{"compound": "wurtzite GaN", "space_group": "P63mc", "system": "interstitial Ti, charge +3, spin 1/2, about Cs symmetry, nucleus: Ga with 4 N at 1.83 to 2.21 Å, 1 Ti at 2.46 Å and 3 Ga at 2.63 to 2.72 Å, 2.46 Å from the atom with the most spin", "method": "r2SCAN on HSE06 geometries", "nuclear quadrupole coupling constant (NQCC) of gallium-69 [MHz]": -56.4, "N↑ − N↓ in the atom's Voronoi cell [electrons]": 0.040}
{"compound": "monoclinic Ga2O3", "system": "aluminum-vacancy pair (Al(Ga)–V(Ga)), charge -1, spin 1, on the Ga site with 4 O at a mean 1.84 Å and the Ga site with 4 O at a mean 1.84 Å, about C2h symmetry, nucleus: Ga with 6 O at 1.92 to 2.11 Å, 3.46 Å from the atom with the most spin, mean of 2 alike", "method": "DD-PBE0 on HSE06 geometries", "nuclear quadrupole coupling constant (NQCC) of gallium-69 [MHz]": 13.2, "N↑ − N↓ in the atom's Voronoi cell [electrons]": -0.001}
{"compound": "InGaZnO4", "space_group": "P2/m", "system": "tungsten-vacancy pair (W(In)–V(Ga)), Ga and Zn ordered in rows, charge +2, spin 1, on the In site with 6 O at a mean 2.19 Å, about C1 symmetry, nucleus: Ga with 5 O at 1.82 to 2.16 Å, 2.16 Å from the atom with the most spin", "method": "PBEsol on HSE06 geometries", "nuclear quadrupole coupling constant (NQCC) of gallium-69 [MHz]": -11.8, "N↑ − N↓ in the atom's Voronoi cell [electrons]": -0.007}